Relaxed structures from a DFT study of NH2 adsorbed on bare TaC(100)

They can include metastable forms and reference structures, such as a clean host or a free molecule. Learned potentials proposed many of the starting structures, and made any amorphous part.

A slab (C52H2NTa52), relaxed in rev-vdW-DF2 with the first 52 atoms held:
107
Lattice="11.3795 0 0 0 11.3795 0 0 0 24.0528" pbc="T T F"
C 0 0 5.011
Ta 2.189 0.438 5.011
C 4.377 0.875 5.011
Ta 6.565 1.313 5.011
C 8.753 1.751 5.011
Ta 10.942 2.189 5.011
C 1.751 2.626 5.011
Ta 3.939 3.064 5.011
C 6.128 3.502 5.011
Ta 8.316 3.939 5.011
C 10.504 4.377 5.011
Ta 1.313 4.815 5.011
C 3.502 5.253 5.011
Ta 5.69 5.69 5.011
C 7.878 6.128 5.011
Ta 10.066 6.565 5.011
C 0.875 7.002 5.011
Ta 3.064 7.44 5.011
C 5.253 7.878 5.011
Ta 7.44 8.316 5.011
C 9.629 8.753 5.011
Ta 0.438 9.191 5.011
C 2.626 9.629 5.011
Ta 4.815 10.066 5.011
C 7.002 10.504 5.011
Ta 9.191 10.942 5.011
Ta 0 0 7.243
C 2.189 0.438 7.243
Ta 4.377 0.875 7.243
C 6.565 1.313 7.243
Ta 8.753 1.751 7.243
C 10.942 2.189 7.243
Ta 1.751 2.626 7.243
C 3.939 3.064 7.243
Ta 6.128 3.502 7.243
C 8.316 3.939 7.243
Ta 10.504 4.377 7.243
C 1.313 4.815 7.243
Ta 3.502 5.253 7.243
C 5.69 5.69 7.243
Ta 7.878 6.128 7.243
C 10.066 6.565 7.243
Ta 0.875 7.002 7.243
C 3.064 7.44 7.243
Ta 5.253 7.878 7.243
C 7.44 8.316 7.243
Ta 9.629 8.753 7.243
C 0.438 9.191 7.243
Ta 2.626 9.629 7.243
C 4.815 10.066 7.243
Ta 7.002 10.504 7.243
C 9.191 10.942 7.243
Ta 2.186 0.437 9.407
Ta 6.623 1.326 9.437
Ta 10.884 2.175 9.437
Ta 3.942 3.065 9.407
Ta 8.325 3.9 9.415
Ta 1.32 4.817 9.411
Ta 5.685 5.695 9.414
Ta 10.067 6.561 9.408
Ta 3.064 7.44 9.412
Ta 7.441 8.32 9.408
Ta 0.443 9.186 9.414
Ta 4.808 10.064 9.411
Ta 9.183 10.98 9.415
C 4.387 0.878 9.496
C 8.754 1.751 9.505
C 1.741 2.623 9.496
C 6.127 3.503 9.498
C 10.508 4.376 9.497
C 3.501 5.25 9.495
C 7.879 6.122 9.492
C 0.874 7.002 9.496
C 5.253 7.879 9.496
C 9.628 8.759 9.493
C 2.626 9.63 9.495
C 7 10.505 9.497
C 0 11.377 9.498
Ta 4.373 0.876 11.561
Ta 1.755 2.625 11.561
Ta 6.121 3.512 11.567
Ta 10.509 4.386 11.566
Ta 3.498 5.252 11.566
Ta 7.877 6.133 11.559
Ta 0.877 7.005 11.567
Ta 5.25 7.876 11.567
Ta 9.63 8.748 11.559
Ta 2.63 9.629 11.566
Ta 6.998 10.495 11.566
Ta 0.006 11.369 11.567
C 2.189 0.438 11.738
C 6.564 1.314 11.746
C 10.943 2.188 11.747
C 3.939 3.064 11.739
C 8.311 3.963 11.688
C 1.313 4.812 11.739
C 5.692 5.692 11.741
C 10.065 6.563 11.739
C 3.064 7.44 11.745
C 7.442 8.318 11.739
C 0.435 9.188 11.741
C 4.814 10.069 11.739
C 9.196 10.918 11.688
Ta 8.753 1.751 11.884
N 8.754 1.75 13.898
H 7.936 1.587 14.483
H 9.573 1.911 14.482

A slab (C52H2NTa52), relaxed in vdW-DF2 with the first 52 atoms held:
107
Lattice="11.6168 0 0 0 11.6168 0 0 0 24.5544" pbc="T T F"
C 0 0 5.115
Ta 2.235 0.447 5.115
C 4.468 0.893 5.115
Ta 6.702 1.34 5.115
C 8.936 1.787 5.115
Ta 11.17 2.235 5.115
C 1.787 2.68 5.115
Ta 4.021 3.128 5.115
C 6.255 3.575 5.115
Ta 8.49 4.021 5.115
C 10.723 4.468 5.115
Ta 1.34 4.915 5.115
C 3.575 5.362 5.115
Ta 5.808 5.808 5.115
C 8.043 6.255 5.115
Ta 10.276 6.702 5.115
C 0.893 7.148 5.115
Ta 3.128 7.596 5.115
C 5.362 8.043 5.115
Ta 7.596 8.49 5.115
C 9.83 8.936 5.115
Ta 0.447 9.383 5.115
C 2.68 9.83 5.115
Ta 4.915 10.276 5.115
C 7.148 10.723 5.115
Ta 9.383 11.17 5.115
Ta 0 0 7.394
C 2.235 0.447 7.394
Ta 4.468 0.893 7.394
C 6.702 1.34 7.394
Ta 8.936 1.787 7.394
C 11.17 2.235 7.394
Ta 1.787 2.68 7.394
C 4.021 3.128 7.394
Ta 6.255 3.575 7.394
C 8.49 4.021 7.394
Ta 10.723 4.468 7.394
C 1.34 4.915 7.394
Ta 3.575 5.362 7.394
C 5.808 5.808 7.394
Ta 8.043 6.255 7.394
C 10.276 6.702 7.394
Ta 0.893 7.148 7.394
C 3.128 7.596 7.394
Ta 5.362 8.043 7.394
C 7.596 8.49 7.394
Ta 9.83 8.936 7.394
C 0.447 9.383 7.394
Ta 2.68 9.83 7.394
C 4.915 10.276 7.394
Ta 7.148 10.723 7.394
C 9.383 11.17 7.394
Ta 2.231 0.447 9.589
Ta 6.784 1.358 9.626
Ta 11.088 2.216 9.626
Ta 4.024 3.128 9.589
Ta 8.502 3.965 9.608
Ta 1.353 4.92 9.596
Ta 5.801 5.817 9.599
Ta 10.275 6.698 9.59
Ta 3.128 7.596 9.596
Ta 7.597 8.493 9.59
Ta 0.454 9.374 9.599
Ta 4.902 10.271 9.596
Ta 9.37 11.226 9.608
C 4.479 0.897 9.716
C 8.936 1.787 9.713
C 1.776 2.678 9.716
C 6.254 3.577 9.719
C 10.729 4.468 9.718
C 3.575 5.359 9.716
C 8.043 6.248 9.711
C 0.892 7.147 9.716
C 5.364 8.044 9.716
C 9.829 8.943 9.711
C 2.68 9.832 9.716
C 7.143 10.723 9.718
C 0.001 11.614 9.719
Ta 4.463 0.895 11.806
Ta 1.793 2.68 11.806
Ta 6.247 3.587 11.815
Ta 10.73 4.481 11.814
Ta 3.568 5.361 11.816
Ta 8.042 6.261 11.805
Ta 0.896 7.154 11.816
Ta 5.359 8.037 11.816
Ta 9.83 8.93 11.805
Ta 2.687 9.831 11.816
Ta 7.142 10.71 11.814
Ta 0.008 11.604 11.815
C 8.485 4.041 11.932
C 9.387 11.15 11.932
C 2.235 0.447 11.984
C 6.708 1.342 11.993
C 11.164 2.232 11.993
C 4.021 3.127 11.984
C 1.34 4.912 11.984
C 5.811 5.811 11.985
C 10.275 6.7 11.984
C 3.128 7.596 11.99
C 7.597 8.491 11.984
C 0.444 9.38 11.985
C 4.915 10.28 11.984
Ta 8.936 1.787 12.2
N 8.936 1.786 14.234
H 8.12 1.635 14.817
H 9.752 1.936 14.818

A slab (C52H2NTa52), relaxed in RPBE with the first 52 atoms held:
107
Lattice="11.4601 0 0 0 11.4601 0 0 0 24.2232" pbc="T T F"
C 0 0 5.047
Ta 2.204 0.441 5.047
C 4.408 0.881 5.047
Ta 6.612 1.322 5.047
C 8.815 1.763 5.047
Ta 11.02 2.204 5.047
C 1.763 2.644 5.047
Ta 3.966 3.085 5.047
C 6.171 3.526 5.047
Ta 8.375 3.966 5.047
C 10.579 4.408 5.047
Ta 1.322 4.849 5.047
C 3.526 5.29 5.047
Ta 5.73 5.73 5.047
C 7.934 6.171 5.047
Ta 10.137 6.612 5.047
C 0.881 7.052 5.047
Ta 3.085 7.493 5.047
C 5.29 7.934 5.047
Ta 7.493 8.375 5.047
C 9.697 8.815 5.047
Ta 0.441 9.256 5.047
C 2.644 9.697 5.047
Ta 4.849 10.137 5.047
C 7.052 10.579 5.047
Ta 9.256 11.02 5.047
Ta 0 0 7.294
C 2.204 0.441 7.294
Ta 4.408 0.881 7.294
C 6.612 1.322 7.294
Ta 8.815 1.763 7.294
C 11.02 2.204 7.294
Ta 1.763 2.644 7.294
C 3.966 3.085 7.294
Ta 6.171 3.526 7.294
C 8.375 3.966 7.294
Ta 10.579 4.408 7.294
C 1.322 4.849 7.294
Ta 3.526 5.29 7.294
C 5.73 5.73 7.294
Ta 7.934 6.171 7.294
C 10.137 6.612 7.294
Ta 0.881 7.052 7.294
C 3.085 7.493 7.294
Ta 5.29 7.934 7.294
C 7.493 8.375 7.294
Ta 9.697 8.815 7.294
C 0.441 9.256 7.294
Ta 2.644 9.697 7.294
C 4.849 10.137 7.294
Ta 7.052 10.579 7.294
C 9.256 11.02 7.294
Ta 2.2 0.439 9.475
Ta 6.673 1.336 9.506
Ta 10.959 2.19 9.506
Ta 3.971 3.087 9.475
Ta 8.384 3.925 9.484
Ta 1.329 4.852 9.479
Ta 5.725 5.735 9.482
Ta 10.139 6.606 9.475
Ta 3.085 7.493 9.48
Ta 7.492 8.381 9.475
Ta 0.446 9.252 9.482
Ta 4.841 10.135 9.479
Ta 9.247 11.061 9.484
C 4.418 0.885 9.558
C 8.816 1.763 9.572
C 1.753 2.642 9.558
C 6.171 3.528 9.56
C 10.582 4.406 9.559
C 3.526 5.287 9.557
C 7.934 6.165 9.555
C 0.881 7.052 9.558
C 5.29 7.935 9.558
C 9.696 8.821 9.555
C 2.645 9.699 9.557
C 7.05 10.58 9.559
C 0 11.458 9.56
Ta 4.403 0.882 11.635
Ta 1.768 2.644 11.635
Ta 6.164 3.538 11.642
Ta 10.584 4.418 11.642
Ta 3.522 5.289 11.642
Ta 7.932 6.178 11.633
Ta 0.884 7.055 11.642
Ta 5.287 7.931 11.642
Ta 9.699 8.808 11.633
Ta 2.649 9.697 11.642
Ta 7.047 10.568 11.642
Ta 0.007 11.449 11.642
C 2.204 0.441 11.83
C 6.609 1.323 11.838
C 11.021 2.203 11.838
C 3.967 3.086 11.83
C 8.37 3.992 11.778
C 1.323 4.846 11.831
C 5.733 5.733 11.834
C 10.136 6.61 11.831
C 3.085 7.493 11.837
C 7.495 8.376 11.831
C 0.438 9.253 11.834
C 4.848 10.14 11.831
C 9.261 10.994 11.778
Ta 8.815 1.763 11.984
N 8.816 1.763 14.014
H 7.998 1.614 14.601
H 9.635 1.909 14.599
